Sc2InAl2N5 (C2/m, no. 12) / DFT-PBE (remark: doubtful: it includes the strain energy of another functional's geometry) / relative energy vs. the Imm2 ordering with 37% heteroatomic pairs: 0.223 meV/atom